DFT results

crystal & symmetry & case & observed & method & calculated band gap [eV] \\
\hline
ordered Mg$_{0.5}$Zn$_{0.5}$O & P4/nmm, no. 129 & +3% axial strain along [100] at fixed cross-section & Mg0.5Zn0.5O (alloy): band gap = 4.5 eV (film, metastable solid solution) & HSE06 hybrid DFT & 3.68 \\